Calculated properties

FePt4Ni2Pd in Pm, no. 6, on the lattice of FeCo4Ni2Pd by DFT (r2SCAN) => near-Fermi-level density of states (DOS, window half-width ≈ 0.2 eV) 0.785 states/eV per atom, spin polarisation of the electronic states near the Fermi level -42.66 %, maximum local spin moment 3.000 Bohr magnetons
HfZrCN in P4mm by HSE12s => near-Fermi-level density of states (DOS, window half-width ≈ 0.2 eV) 0.155 states/eV per atom